GGA-PBEsol run on Ti2NbTa2C5 [R3m], -1% uniaxial strain along [1-100] finished: volume = 11 Å³/atom